First-principles data

zinc metagermanate (Pmma) was studied in r2SCAN, where its average Bader volume per Zn atom equals 9.8 Å^3, its average Bader volume per Ge atom equals 7.7 Å^3 and its average Bader volume per O atom equals 13.9 Å^3.
Fe6RhIr intermetallic (P4/mmm) was studied in r2SCAN, where its average Bader volume per Fe atom equals 11.1 Å^3, its average Bader volume per Rh atom equals 16.5 Å^3 and its average Bader volume per Ir atom equals 18.4 Å^3.
La2PdSn4 intermetallic (Amm2) was studied in r2SCAN, where its average Bader volume per La atom equals 24.4 Å^3, its average Bader volume per Pd atom equals 22.7 Å^3 and its average Bader volume per Sn atom equals 30.1 Å^3.
Within r2SCAN, La2Au4Zn3Ga intermetallic (P-4m2) is found to have an average Bader volume per La atom of 22.7 Å^3, an average Bader volume per Au atom of 25.5 Å^3, an average Bader volume per Zn atom of 14.5 Å^3 and an average Bader volume per Ga atom of 16.2 Å^3.
Within r2SCAN+U, rubidium magnesium vanadium fluoride (Rb2MgV3F12) (C2/m) is found to have an average Bader volume per Rb atom of 30.5 Å^3, an average Bader volume per Mg atom of 4.4 Å^3, an average Bader volume per V atom of 8.4 Å^3 and an average Bader volume per F atom of 15.4 Å^3.
nickel manganese telluride (NiMnTe6) (R-3) was studied in r2SCAN, where its average Bader volume per Ni atom equals 12.7 Å^3, its average Bader volume per Mn atom equals 13.2 Å^3 and its average Bader volume per Te atom equals 29.9 Å^3.
Within r2SCAN+rVV10, TiGeTe (P4/nmm) is found to have an average Bader volume per Ti atom of 11.0 Å^3, an average Bader volume per Ge atom of 18.5 Å^3 and an average Bader volume per Te atom of 32.8 Å^3.
Within r2SCAN, NiPt2Cu4 intermetallic (P1) is found to have an average Bader volume per Ni atom of 11.0 Å^3, an average Bader volume per Pt atom of 16.8 Å^3 and an average Bader volume per Cu atom of 10.9 Å^3.
Ba6Pt2Zn intermetallic (P-31m) was studied in r2SCAN, where its average Bader volume per Ba atom equals 43.7 Å^3, its average Bader volume per Pt atom equals 46.7 Å^3 and its average Bader volume per Zn atom equals 66.2 Å^3.
Within r2SCAN+U, RbV3F9 (P6/mmm) is found to have an average Bader volume per Rb atom of 28.9 Å^3, an average Bader volume per V atom of 8.5 Å^3 and an average Bader volume per F atom of 15.1 Å^3.
Within r2SCAN, rubidium sodium iridium oxide (Rb3NaIrO4) (C2/c) is found to have an average Bader volume per Rb atom of 27.8 Å^3, an average Bader volume per Na atom of 9.5 Å^3, an average Bader volume per Ir atom of 23.6 Å^3 and an average Bader volume per O atom of 17.4 Å^3.
GeAsP (C2) was studied in r2SCAN+rVV10, where its average Bader volume per Ge atom equals 18.4 Å^3, its average Bader volume per As atom equals 29.4 Å^3 and its average Bader volume per P atom equals 28.1 Å^3.
Sc8Cu2Ag intermetallic (C2/m) was studied in r2SCAN, where its average Bader volume per Sc atom equals 17.8 Å^3, its average Bader volume per Cu atom equals 25.2 Å^3 and its average Bader volume per Ag atom equals 33.2 Å^3.
Within r2SCAN, Ta4GeC2 (Cmcm) is found to have an average Bader volume per Ta atom of 13.4 Å^3, an average Bader volume per Ge atom of 18.9 Å^3 and an average Bader volume per C atom of 11.6 Å^3.
Within r2SCAN, La6RuRhIn2 intermetallic (R-3) is found to have an average Bader volume per La atom of 27.7 Å^3, an average Bader volume per Ru atom of 27.7 Å^3, an average Bader volume per Rh atom of 28.3 Å^3 and an average Bader volume per In atom of 52.2 Å^3.
strontium zirconium titanium oxide (Sr3ZrTi2O9) (C2/m) was studied in r2SCAN, where its average Bader volume per Sr atom equals 15.9 Å^3, its average Bader volume per Zr atom equals 9.6 Å^3, its average Bader volume per Ti atom equals 6.8 Å^3 and its average Bader volume per O atom equals 13.1 Å^3.
Y4Cu3Al intermetallic (Pmm2) was studied in r2SCAN, where its average Bader volume per Y atom equals 18.3 Å^3, its average Bader volume per Cu atom equals 26.2 Å^3 and its average Bader volume per Al atom equals 27.9 Å^3.
Within r2SCAN, NaPb (I41/acd) is found to have an average Bader volume per Na atom of 12.2 Å^3 and an average Bader volume per Pb atom of 50.4 Å^3.
Within r2SCAN+rVV10, Cs2TiBr4Cl2 (C2/m) is found to have an average Bader volume per Cs atom of 36.4 Å^3, an average Bader volume per Ti atom of 8.8 Å^3, an average Bader volume per Br atom of 35.3 Å^3 and an average Bader volume per Cl atom of 30.7 Å^3.
Within r2SCAN, Ti3CTe3 (P21/m) is found to have an average Bader volume per Ti atom of 10.4 Å^3, an average Bader volume per C atom of 15.3 Å^3 and an average Bader volume per Te atom of 34.1 Å^3.
Within r2SCAN, Sc5Mg3 intermetallic (Cmmm) is found to have an average Bader volume per Sc atom of 24.6 Å^3 and an average Bader volume per Mg atom of 22.7 Å^3.
LaCuAu11 intermetallic (C2/m) was studied in r2SCAN, where its average Bader volume per La atom equals 21.0 Å^3, its average Bader volume per Cu atom equals 11.3 Å^3 and its average Bader volume per Au atom equals 19.3 Å^3.
FeRh6Pt (P-6m2) was studied in r2SCAN, where its average Bader volume per Fe atom equals 10.1 Å^3, its average Bader volume per Rh atom equals 14.2 Å^3 and its average Bader volume per Pt atom equals 15.5 Å^3.
iron diindium tetrasulfide (I-42m) was studied in r2SCAN+rVV10, where its average Bader volume per Fe atom equals 13.2 Å^3, its average Bader volume per In atom equals 18.8 Å^3 and its average Bader volume per S atom equals 29.4 Å^3.